Simulation summary

Within r2SCAN with HSE06 band edges, crystalline W3MoN4/a-Al2O3 (remark: a learned potential made the glass; doubtful) is found to have a barrier height Φ_Bp of 3.035 eV. the Zn(0001)–single-layer MoTe2 interface was studied in r2SCAN+rVV10 with HSE06 band edges (remark: this method failed a lab check: a barrier's change between two contacts, against spectra), where its barrier height Φ_Bn equals 0.471 eV and its barrier height Φ_Bp equals 0.905 eV. a film of Ir(111) on Ta-terminated Ta2AlC(0001) (211 MAX structure) was studied in r2SCAN+rVV10 (remark: this method failed its lab check), where its W_sep equals 6.53 J/m², its work of adhesion (capped at twice the metal surface energy) equals 5.81 J/m² and its wetting angle equals 0 °. Within r2SCAN+rVV10 with HSE06 band edges, P21/c LaTaO4(001) on Pnma NaMgF3(001) is found to have a VBO (LaTaO4 − NaMgF3) of 3.22 eV and a CBO (LaTaO4 − NaMgF3) of -1.39 eV. P4/mmm TiAlN2(001) [rock salt (100)] on I-42d ZnSnAs2(100) was studied in r2SCAN+rVV10 (remark: this method failed a lab check: work of separation), where its W_sep equals 1.63 J/m². Within r2SCAN+rVV10 with HSE06 band edges, an orthorhombic CaAg(001) contact to hexagonal CaTa4O11(11-20) (remark: this method failed a lab check: a barrier's change between two metals on one substrate) is found to have a barrier height Φ_Bn of 0.69 eV and a barrier height Φ_Bp of 4.26 eV. Within r2SCAN+rVV10 with HSE06 band edges, Pa-3 CoS2(100) on I4/mmm Sr2ZnN2(001) (remark: this method failed a lab check: a barrier's change between two metals on one substrate) is found to have a barrier height Φ_Bn of 1.28 eV and a barrier height Φ_Bp of 0.35 eV. Within r2SCAN, HfH2 on 4H-SiC(000-1) is found to have an interface energy E_int of 2.04 J/m². Within r2SCAN+rVV10, orthorhombic CaSc2O4(001) covered by cubic ZrN(100) (remark: this method failed a lab check: work of separation) is found to have a W_sep of 1.69 J/m². the Pt(100)–single-layer BiOBr interface was studied in r2SCAN+rVV10, where its unrelaxed interfacial cleavage energy equals 0.712 J/m², its out-of-plane spacing between the 2D layer and the electrode equals 2.603 Å, its work function Φ of the contact equals 5.829 eV and its change in E_vac after adding the 2D layer equals -1.183 eV. Within r2SCAN+rVV10, P4/nmm LaCuOS(102) on F-43m BeTe(110) is found to have a W_sep of 1.04 J/m², a shortest distance across the interface of 1.54 Å and an interfacial dipole of -1.16 eV. Ruddlesden-Popper Ba2ZrS4(001) covered by orthorhombic Ni2Ge(001) was studied in r2SCAN+rVV10 (remark: this method failed a lab check: work of separation), where its W_sep equals 1.48 J/m². crystalline Ni3W on amorphous ZrO2 with 4.5 O/nm² between them was studied in r2SCAN with HSE06 band edges (remark: a learned potential made the glass; doubtful), where its barrier height Φ_Bp equals 3.213 eV. trigonal HfS2(0001) covered by CsCl-type PrCd(111) was studied in r2SCAN+rVV10, where its shortest distance across the interface equals 2.75 Å and its interfacial dipole equals -2.67 eV. Within HSE06+SOC, ZnSe/Hg0.4375Zn0.5625S0.8125Te0.1875 on GaAs(001) is found to have a CBO (Hg0.4375Zn0.5625S0.8125Te0.1875 − ZnSe) of -0.888 eV, a VBO (ZnSe − Hg0.4375Zn0.5625S0.8125Te0.1875) of -0.165 eV, a computed E_g(ZnSe) of 2.318 eV and a computed E_g(Hg0.4375Zn0.5625S0.8125Te0.1875) of 1.266 eV. Within r2SCAN, Tl3Ni/a-ZrO2 (remark: a learned potential made the glass) is found to have a work function of the separated electrode of 3.511 eV and a work of separation with slabs frozen at the interface geometry of 0.311 J/m². Within r2SCAN with HSE06 band edges, the Ru2Si/Si(110) interface (remark: this method failed its lab check) is found to have a barrier height Φ_Bn of 0.70 eV and a barrier height Φ_Bp of 0.41 eV. Within r2SCAN+rVV10, a film of Ca(111) on TiSi2(111) (C49 structure) is found to have a vertical distance across the interface of 1.91 Å. Within r2SCAN+rVV10, β-ZrMo2O8(001) covered by tetragonal SrAu2O4(110) is found to have a W_sep of 1.50 J/m², a shortest distance across the interface of 1.84 Å and an interfacial dipole of -1.06 eV. Within r2SCAN+rVV10, hexagonal TiSe(10-10) covered by bcc W(110) is found to have a W_sep of 2.75 J/m², a shortest distance across the interface of 2.55 Å and a CPD of 1.03 eV. Within r2SCAN+rVV10, tetragonal Sr2Nb5O9(001) covered by rock-salt PaN(111) is found to have a W_sep of 2.50 J/m², a shortest distance across the interface of 2.40 Å and a CPD of 0.32 eV. monoclinic GaTe(20-1) covered by cubic NiAl(110) was studied in r2SCAN+rVV10 (remark: this method failed a lab check: work of separation), where its W_sep equals 0.34 J/m². Within r2SCAN+rVV10, rhombohedral Ba3W2O9(01-12) covered by monoclinic As2Se3(010) is found to have a W_sep of 0.35 J/m², a shortest distance across the interface of 2.74 Å and an interfacial dipole of -0.16 eV. the Ni2Ga3/c-BN(001) interface was studied in r2SCAN, where its interface energy E_int equals 4.52 J/m².